LaZrPd₆ (P4/mmm, No. 123), Pd_Zr⁰ defect, relative to the pure elements, supercell of 32 atoms | DFT (r2SCAN) | formation energy 3.5 eV
TaNbW₂Co₁₂ (P3m1, No. 156), Ta_Co⁰ defect (next to 8 Co, 1 Nb and 3 W), relative to the pure elements, supercell of 48 atoms | DFT (PBEsol) (remark: doubtful: the cells may be in different spin or electronic states, so their differences needn't come from the stated change) | formation energy 1.4 eV
Y₃Sc₃IrTe₂ (P31m, No. 157), V_Sc⁰ defect, relative to the pure elements, supercell of 27 atoms | DFT (PBEsol) | formation energy 1.7 eV
Ba₂SnBi₂ (P4/mbm, No. 127), V_Sn⁰ defect, relative to the pure elements, supercell of 30 atoms | r2SCAN+SOC (remark: doubtful: it includes the strain energy of another functional's geometry) | formation energy 0.2 eV
SrSnS₂ (Pmn2₁, No. 31), V_S⁰ defect (next to 5 Sn and 1 Sr), relative to the pure elements, supercell of 32 atoms | LAK (remark: doubtful: it includes the strain energy of another functional's geometry) | formation energy 2.7 eV
HfSnSe2Te2 (P-3m1), neutral Te-on-Sn antisite, 24-atom cell, from the pure elements | SevenNet-0 (machine-learned potential) (remark: doubtful: it includes the strain energy of another functional's geometry) | formation energy 1.2 eV
S (P212121), neutral S vacancy (site 1 of 4), 32-atom cell, from the pure elements | PET-OMAD-S+D3(BJ) (machine-learned potential) | formation energy 0.3 eV
Cs₂RuCl₅Br (I4mm, No. 107), V_Ru⁰ defect, relative to the pure elements, supercell of 36 atoms | DFT (PBEsol) | formation energy 3.2 eV
BaOsTeO₆ (P312, No. 149), V_O⁰ defect, relative to the pure elements, supercell of 27 atoms | DFT (PBEsol) | formation energy 3.0 eV
Be₁₂Nb (I4/mmm, No. 139), Nb_Be⁰ defect (12-fold site), Nb-rich case, periodic cell with 52 atoms | vdW-DF3-opt2 (remark: doubtful: it includes the strain energy of another functional's geometry) | formation energy 3.7 eV
Sr4PbO5 (I4), neutral Pb-on-Sr antisite, 30-atom cell, from the pure elements | DFT (PBEsol) | formation energy 3.6 eV
Y₃Sc₄N₇ (R3̄m, No. 166), V_Y⁰ defect (site 1 of 2), relative to the pure elements, supercell of 42 atoms | DFT (PBEsol) (remark: doubtful: it relaxed to a cell whose proportions differ from the given one's by over 8%) | formation energy 8.7 eV
TaWCr₂ (P4/mmm, No. 123), Nᵢ⁰ defect, relative to the pure elements, supercell of 32 atoms | DFT (PBEsol) | formation energy -1.2 eV
Ta₄V₂C₃ (P3m1, No. 156), Taᵢ⁰ defect, relative to the pure elements, supercell of 36 atoms | mBEEF (remark: doubtful: it includes the strain energy of another functional's geometry) | formation energy 9.1 eV
Sn₃Ge₄Si₅ (Pm, No. 6), Ge_Si⁰ defect (site 3 of 5), relative to the pure elements, supercell of 24 atoms | DFT (r2SCAN) | formation energy -0.1 eV
CdHgZn₆Se₈ (P4̄2m, No. 111), Cdᵢ⁰ defect, relative to the pure elements, supercell of 32 atoms | DFT (r2SCAN) | formation energy 2.2 eV
Y₂I₃ (C2/m, No. 12), V_I⁰ defect (site 3 of 3), I-rich case, periodic cell with 30 atoms | MS0 (remark: doubtful: it includes the strain energy of another functional's geometry) | formation energy 3.1 eV
CaZn4Si3 (P4/mmm), neutral Si vacancy (8-fold site), 32-atom cell, from the pure elements | hybrid DFT (HSE06) (remark: doubtful: it includes the strain energy of another functional's geometry) | formation energy 0.0 eV
Ta₂Pd (Fmmm, No. 69), Ta_Pd⁰ defect, Ta-rich case, periodic cell with 27 atoms | DFT (PBEsol) | formation energy 1.1 eV
Zr₄RhGa (I422, No. 97), Rh_Zr⁰ defect, relative to the pure elements, supercell of 24 atoms | hybrid DFT (HSE06) (remark: doubtful: it includes the strain energy of another functional's geometry) | formation energy -0.4 eV
Hf₃S₄Te₂ (P3m1, No. 156), V_Hf⁰ defect (site 2 of 3), relative to the pure elements, supercell of 36 atoms | rVV10 (remark: doubtful: the cell, or its vacuum, may be too small for this result) | formation energy 7.1 eV
MgRh₂PdB (P4/mmm, No. 123), V_B⁰ defect, relative to the pure elements, supercell of 30 atoms | hybrid DFT (HSE06) (remark: doubtful: it includes the strain energy of another functional's geometry) | formation energy 1.9 eV
ordered Si₀.₅Ge₀.₄Sn₀.₁ (Cm, No. 8), Geᵢ⁰ defect, relative to the pure elements, supercell of 30 atoms | PET-OMat-S (machine-learned potential) | formation energy 3.1 eV
Ta₃Mo (P4/nmm, No. 129), V_Ta⁰ defect (next to 4 Mo and 10 Ta), Ta-rich case, periodic cell with 32 atoms | PET-OMat-S (machine-learned potential) | formation energy 3.8 eV
Ru₄IrNiAl₆ (P4mm, No. 99), Ru_Al⁰ defect (site 2 of 6), relative to the pure elements, supercell of 48 atoms | DFT (r2SCAN) | formation energy 2.7 eV
TiNiSi (P-62m), neutral Si vacancy (next to 6 Ni and 3 Ti), 27-atom cell, from the pure elements | DFT (PBEsol) | formation energy 2.8 eV
Ga₃AlN₂Sb₂ (P1, No. 1), Sb_Ga⁰ defect (site 6 of 6), relative to the pure elements, supercell of 32 atoms | DFT (r2SCAN) | formation energy 2.0 eV
Sr₂PtZn₇ (P4̄m2, No. 115), Pt_Zn⁰ defect (site 1 of 5), relative to the pure elements, supercell of 30 atoms | DFT (r2SCAN) | formation energy -1.2 eV
Y₄ZnN₃ (P6₃/mmc, No. 194), Nᵢ⁰ defect, relative to the pure elements, supercell of 48 atoms | DFT (r2SCAN) | formation energy -1.2 eV
InGa4AlSb6 (Cm), neutral Sb vacancy (site 2 of 4), 36-atom cell, from the pure elements | MS-PBEl (remark: doubtful: it includes the strain energy of another functional's geometry) | formation energy 3.0 eV
Ca₂Pt₃Zn (R3̄m, No. 166), V_Ca⁰ defect, relative to the pure elements, supercell of 24 atoms | vdW-DF-cx (remark: doubtful: it includes the strain energy of another functional's geometry) | formation energy 2.9 eV
Zr8Ga4CN3 (P-3m1), neutral Zr vacancy (site 3 of 4), 48-atom cell, from the pure elements | DFT (r2SCAN) | formation energy 3.5 eV